DFT results

Compound, Symmetry, Method, Imaginary part of the interband dielectric function at 0.5 eV, Imaginary part of the interband dielectric function at 0.75 eV, Imaginary part of the interband dielectric function at 1 eV, Imaginary part of the interband dielectric function at 1.25 eV, Imaginary part of the interband dielectric function at 1.5 eV, Imaginary part of the interband dielectric function at 2 eV
F12 Mn4 Sr1, Im-3m, r2SCAN+U, 5.6, 3.8, 2.3, 1.0, 0.71, 0.12